Crystal	Symmetry	Case	Method	Calculated electronic band gap [eV]
Nb2Mo	P4/mmm	-	DFT-HSE06	0.0
RbAgTl2BrCl3	Pm	-	DFT-HSE06	3.6
CrCu5	P4/mmm	on the lattice of CrNi5	DFT-r2SCAN	0.0
ZnMg$_{3}$S$_{3}$Te	R3m, no. 160	-	HISS	3.2
Ta3Mo	Cmmm	-	r2SCAN+D3(BJ)-ATM	0.0
Cd3PBrI2	Pm	-	DFT-PBEsol	1.2
InScN$_{2}$	P3m1, no. 156	-4.5% uniaxial strain along [1-100], other dimensions held	DFT (LDA)	1.7
ZnRb$_{2}$H$_{4}$	I4/mmm, no. 139	-	DFT-r2SCAN	2.0